Simulation summary

RhNiCuAl3 in P4mm
functional: HSE
lowest zone-centre optic mode frequency (negative when imaginary): 120.3 cm-1

Au2AgIn2Sn in P-4m2, -0.75% biaxial strain in the (001) plane
functional: PET-OMAD-S (machine-learned potential)
lowest zone-centre optic mode frequency (negative when imaginary): 35.22 cm-1

Bi4Te4SeS in P2/m, on the lattice of Sn4Te4SeS
functional: rVV10
lowest zone-centre optic mode frequency (negative when imaginary): 39.17 cm-1

In4P3Sb in Amm2
functional: PET-OMat-S+D3(BJ) (machine-learned potential)
lowest zone-centre optic mode frequency (negative when imaginary): 29.80 cm-1

SnSe (stannous selenide) in Fmm2, under 4 GPa
functional: r²SCAN+rVV10
lowest zone-centre optic mode frequency (negative when imaginary): 41.57 cm-1

OsC4O4 in Ibam
functional: rVV10
lowest zone-centre optic mode frequency (negative when imaginary): 37.92 cm-1

Ir2CdGa in P4/mmm
functional: GGA-PBEsol
lowest zone-centre optic mode frequency (negative when imaginary): 90.55 cm-1

Sb3AsO4F4 in P1
functional: r²SCAN+D3(BJ)
lowest zone-centre optic mode frequency (negative when imaginary): 64.63 cm-1

Sr2Zn3Al in Cm
functional: GGA-PBEsol
lowest zone-centre optic mode frequency (negative when imaginary): 65.40 cm-1
electron-phonon mass enhancement parameter λ: 0.416
electron mean free path (EMFP) at room temperature: 5.807 nm

Ta2W2Mo in I4mm, under uniaxial strain of +3% in the [100] direction
functional: EAM (force field)
lowest zone-centre optic mode frequency (negative when imaginary): 90.09 cm-1

Ca2Au3Ga in Pmm2
functional: HSE
lowest zone-centre optic mode frequency (negative when imaginary): 42.73 cm-1

Sr2SH2 in I4/mmm
functional: HSE
lowest zone-centre optic mode frequency (negative when imaginary): 94.06 cm-1

Rb2SiH6 in Fm-3m, constrained to the Cs2SiH6 lattice
functional: LDA
lowest zone-centre optic mode frequency (negative when imaginary): 73.56 cm-1

ordered Sn0.5Ge0.25Si0.25As in I-42m
functional: GGA-PBEsol
remark: doubtful: it relaxed to a cell whose proportions differ from the given one's by over 8%
lowest zone-centre optic mode frequency (negative when imaginary): 23.97 cm-1

Ga3In2N4Sb in Cm
functional: GGA-PBEsol
lowest zone-centre optic mode frequency (negative when imaginary): 48.71 cm-1

NbNiSi2 in P4/nmm
functional: HSE
lowest zone-centre optic mode frequency (negative when imaginary): 159.1 cm-1

Ta2WTi in Fm-3m, constrained to the Ta2WCu lattice
functional: HSE
lowest zone-centre optic mode frequency (negative when imaginary): 129.1 cm-1

Hf6NiPt in Pm-3
functional: GGA-PBEsol
lowest zone-centre optic mode frequency (negative when imaginary): 67.83 cm-1

ScIn2S4Br in C2/m, constrained to the ScBi2S4Br lattice
functional: PET-MAD-S 1.6 (machine-learned potential)
lowest zone-centre optic mode frequency (negative when imaginary): -112.1 cm-1

MgCoGe in P4/nmm, +1.5% biaxial strain in the (001) plane, other dimensions held
functional: PET-OMAD-S (machine-learned potential)
lowest zone-centre optic mode frequency (negative when imaginary): 137.6 cm-1

CsMgCuSe2 in Cmme
functional: GGA-PBEsol
remark: doubtful: two programs disagree under PBEsol
lowest zone-centre optic mode frequency (negative when imaginary): -51.53 cm-1

KVOBr3Cl in P1, +1.5% biaxial strain parallel to (001), zero out-of-plane strain
functional: r²SCAN
lowest zone-centre optic mode frequency (negative when imaginary): 48.31 cm-1

β-TiCu3, -1.5% uniaxial deformation along [100], cell otherwise fixed
functional: EAM (force field)
lowest zone-centre optic mode frequency (negative when imaginary): 78.56 cm-1

ordered Cd0.5Zn0.5Se in P-4m2, -2% equibiaxial strain in (001)
functional: GGA-PBEsol
lowest zone-centre optic mode frequency (negative when imaginary): 48.53 cm-1